zinc-blende GaP (F4̄3m), silver-on-gallium substitution (Ag_Ga), net spin 2 μB at charge 0 and 1 μB at charge -1 by HISS (remark: the spin is unsure; such values missed their lab check) => emission width at 0 K (electron capture at charge 0) 0.14 eV, emission width at 0 K (hole capture at charge -1) 0.13 eV
amorphous In-Ga mixed oxide with a molar In-to-Ga ratio of 1:5, O atom (bonded to 3 Ga; 3.85 Å from the defect) at interstitial H (charge -1; as a hydroxyl; nearest metals Ga at 2.3 Å, Ga at 2.5 Å, Ga at 2.6 Å, Ga at 2.7 Å and Ga at 2.7 Å) by DFT (r2SCAN) (remark: such values missed their lab check; a learned potential made the glass; metals trap two of the electrons, and in HSE06 such forms are almost never as stable as charge +1; includes a lasting rearrangement of the glass) => quadrupole coupling C_Q of ¹⁷O 4.50 MHz, field-gradient asymmetry η 0.32
gaseous SiMe(OEt)3, name: triethoxy(methyl)silane by binary-encounter-Bethe (BEB) theory on G0W0 levels//ωB97X-D3(BJ) (remark: not checked against measurements) => total electron-impact ionization cross section at 12 eV 0.474 Å², total electron-impact ionization cross section at 15 eV 2.82 Å², total electron-impact ionization cross section at 20 eV 9.01 Å², total electron-impact ionization cross section at 30 eV 18.5 Å², total electron-impact ionization cross section at 50 eV 26.7 Å², total electron-impact ionization cross section at 70 eV 28.7 Å²
single Mo adatom on bare C54-TiSi2(001) by r2SCAN+rVV10 (remark: this method missed its lab check on metal adatoms; the adatom is metastable, as it's lower once it enters or rearranges the surface; the thin slab distorts; the surface is metastable, as it has a lower form) => adsorption energy from the free atom (negative if bound) -4.098 eV
bilayer of ZrSSe (Se-Zr-S from the bottom) on ZrSe₂ in AbC BaC stacking, sites lettered from the bottom, anions in capitals, strained to a common lattice by optB86b-vdW (remark: not checked against measurements; sensitive to the choice of valence shells) => energy relative to AbC AcB stacking 2.30 meV per unit cell, interlayer spacing between the facing atomic planes 3.078 Å
w-InN, platinum-on-indium substitution (Pt_In) by DFT (r2SCAN) => Bader charge of the Pt atom (defect charge +3) 1.17 e, Bader charge of the Pt atom (defect charge +2) 1.05 e
rutile O₂Sn (P4₂/mnm), gallium-on-tin substitution adjacent to an oxygen vacancy (Ga_Sn–V_O), charge +2, spin 1/2, about Cs symmetry, nucleus: O with 1 Ga at 2.19 Å and 2 Sn at 2.20 to 2.21 Å, with the most spin by DD-PBE0 on HSE06 geometries => isotropic ¹⁷O hyperfine coupling a -52.9 MHz, axial ¹⁷O hyperfine coupling b (A∥ = a + 2b) -132 MHz, quadrupole coupling eQVzz/h of ¹⁷O -13.2 MHz, net spin on the atom (in its Voronoi cell) 0.903 electrons
monoclinic O₂Zr (P2₁/c), scandium-on-zirconium substitution adjacent to an oxygen vacancy (Sc_Zr–V_O), in its lowest form at each charge by DFT (r2SCAN) (remark: the supercell may bias an open shell's anisotropy; not checked against measurements) => lowest principal value of the elastic dipole (positive if it expands the crystal) (charge 0) -4.7 eV, middle principal value of the elastic dipole (positive if it expands the crystal) (charge 0) -1.9 eV, highest principal value of the elastic dipole (positive if it expands the crystal) (charge 0) -0.1 eV
Hf(CH3)2Cp2 adsorbed on Si-terminated HfSi(210) (axes b < c < a) by optB88-vdW//rev-vdW-DF2 (remark: the same calculation in rev-vdW-DF2 missed its lab check on binding energies) => harmonic free energy of adsorption at 10 Pa (200 °C) 0.05 eV, harmonic free energy of adsorption at 10 Pa (300 °C) 0.33 eV, harmonic free energy of adsorption at 10 Pa (400 °C) 0.62 eV
Ir(111), with a quarter layer of O in fcc hollows (2×2), F atom (in F2S; bonded to S; one of 2 alike) of reacted SF4 (split into F2OS (with O from the slab, on Ir) and 2 × F (on Ir)), coverage 0.98 per nm² by PBEsol ΔSCF on r2SCAN+rVV10 geometries (remark: not checked against measurements; other products may be lower) => core-level F 1s binding-energy shift (relative to F bonded to S in gaseous SF4, a mean over 4 such atoms, after adding the adsorbate-free surface's work function) -2.31 eV
amorphous Si₃N₄ with NH₂ and NH (rearranged configuration), one impact of a neutral 25 eV O atom, incident along the normal, on a line that passes 1.12 Å from N 4.2 Å below the top and 0.41 Å from Si 5.2 Å below the top, slab at 0 K, at the moment of the greatest force on the projectile by r2SCAN+rVV10 on r2SCAN geometries (remark: not checked against measurements; one trajectory, not a mean; a learned potential made the glass) => potential energy (relative to the slab at rest and the projectile far away) 11.35 eV
TaN (P-62m), Ga migration by the vacancy mechanism, on Ta's site, paired with a vacancy of Ta by PBEsol on r2SCAN geometries (remark: not checked against measurements; may not be converged with the cell's size) => solute-vacancy binding energy (positive if they attract) -0.31 eV
2H-AlN, gallium-on-aluminum substitution adjacent to an aluminum vacancy (Ga_Al–V_Al), charge -1, spin 1, about C1 symmetry, nucleus: Ga with 4 N at 1.91 to 1.95 Å, part of the defect, 3.78 Å from the atom with the most spin by PBEsol on HSE06 geometries => quadrupole coupling eQVzz/h of ⁶⁹Ga -10.8 MHz, net spin on the atom (in its Voronoi cell) 0.000 electrons
the product complex of the gas-phase silylation HfI4 + SiHCl3 → Hf(SiCl3)I3 + HI, singlet by PBE0-D3(BJ)//ωB97X-D3(BJ) (remark: not checked against measurements) => enthalpy at 298 K relative to the separated reactants 141.2 kJ/mol
near-interface Si vacancy in Si₃N₄/Si(001), 9.3 Å into the Si from interface 1, at a site bonded to 4 Si by DFT (r2SCAN) (remark: one site in one model; a nearby site is lower; a lower state of another sort isn't counted; the defect moves or rebonds away from this site; the carrier is trapped on other atoms nearby; the same calculation in HSE06 missed its lab check) => effective correlation energy U (charge -1) 0.44 eV
monoclinic HfO2 (P21/c), Nb on Hf's site next to interstitial O, charge -2, spin 1/2, about C1 symmetry, nucleus: O with 2 Hf at 2.02 to 2.10 Å and 1 Nb at 2.05 Å, 2.05 Å from the atom with the most spin by r2SCAN on HSE06 geometries (remark: in a test radical the isotropic part was over 25% off the all-electron value) => isotropic ¹⁷O hyperfine coupling a -0.52 MHz, axial ¹⁷O hyperfine coupling b (A∥ = a + 2b) -4.22 MHz
clean Si-Co-Si trilayer-terminated CoSi₂(111), Br atom (bonded to Ti; one of 2 alike) of intact adsorbed TiBr4, coverage 0.91 per nm² by RPBE ΔSCF on r2SCAN+rVV10 geometries (remark: not checked against measurements; partly dissociated, with a bond stretched by over 18%; at best metastable, as a reacted form is lower) => core-level Br 3d5/2 binding-energy shift (relative to Br bonded to Ti in gaseous TiBr4, after adding the adsorbate-free surface's work function) -2.26 eV
amorphous InGaZnO_x (In/Ga/Zn molar ratio 2/1/2), 11 O atoms (those within 4 Å of the defect) at interstitial H (charge -1; as H on metal; nearest metals In at 1.8 Å, In at 2.0 Å, Zn at 2.4 Å, Zn at 2.7 Å and In at 3.2 Å) by DFT (r2SCAN) (remark: not checked against measurements; a learned potential made the glass; usually not the lowest form at this charge; without the cell's charged background, about 0.2 eV higher per unit of positive charge) => mean initial-state O 1s binding-energy shift (relative to the same atoms without the defect) -0.12 eV
amorphous In-Zn mixed oxide with a molar In-to-Zn ratio of 1:1, Zn atom (bonded to 4 O at 1.95 to 2.04 Å), defect-free, quenched sample 5 by HSE06 on r2SCAN geometries (remark: such values missed their lab check; a learned potential made the glass) => quadrupole coupling C_Q of ⁶⁷Zn 17.7 MHz
one Si atom on free-standing monolayer h-BN with a mono-H-terminated tetravacancy (one N and its three neighbours removed, 6 terminated rim atoms) by HSE06-D3(BJ) on r2SCAN+rVV10 geometries (remark: r2SCAN+rVV10 missed the one such barrier measured; the atom probably desorbs more easily than it passes; assumes that the spin changes freely; partly strain, at r2SCAN+rVV10's lattice constant) => barrier to pass through the sheet from where it lands 1.24 eV
polar orthorhombic (Pca21) Hf0.5Zr0.5O2 with Ti on 12.5% of the cation sites, (111) film at +2% biaxial strain, one quasi-random Hf14Zr14Ti4O64 cell, uniform polarization reversal with oxygen crossing the cation planes, through Pbcm by DFT (LDA) (remark: not checked against measurements) => switching barrier 136.8 meV per formula unit, energy of the reversed state relative to the start, with the dopants left in place 3.2 meV per formula unit, spontaneous polarization (half the charge switched along c) 73.5 μC/cm²
a bilayer of WSiGeN4 (N-Si-N-W-N-Ge-N from the bottom) in AbBcBbA BcCaCcB stacking, sites lettered from the bottom, anions in capitals by r2SCAN+rVV10 (remark: not checked against measurements) => electrostatic potential step (vacuum above minus below) -900.9 mV, electron transfer from the lower layer to the upper -1.96 ×10¹² cm⁻²
4H-SiC (P63mc), F on C's site next to Ge on Si's site, 4H polytype, charge 0, spin 1/2, on the hexagonal site of Si and the quasi-cubic site of C, about C1 symmetry, nucleus: Si with 4 C at 1.86 to 1.89 Å, 3.33 Å from the atom with the most spin by DD-PBE0 on HSE06 geometries => net spin on the atom (in its Voronoi cell) 0.019 electrons
reaction Al(CH3CH(CH2)CH3)3(g) + 1/3 [CuCl]3(g) → Cu(s) + Al(CH3CH(CH2)CH3)2Cl(g) + CH3C(CH2)CH3(g) + 1/2 H2(g) by r2SCAN+rVV10//rev-vdW-DF2 (remark: this method missed its lab check, putting depositions too far uphill) => electronic reaction energy -0.79 eV, reaction free energy with each gas at 1 bar (200 °C) -1.76 eV, reaction free energy with each gas at 1 bar (300 °C) -1.93 eV, reaction free energy with each gas at 1 bar (400 °C) -2.11 eV